PBE run on tetragonal Fe3Pt2Co3 (space group P-4m2), biaxial ε_∥ = +1%, (001) plane finished: perpendicular strain ε_⊥ along the (001) normal = -1.221 %
PBE run on LiCr2InF8 (space group I422), -1.2% biaxial strain in the (001) plane finished: perpendicular strain ε_⊥ along the (001) normal = 0.604 %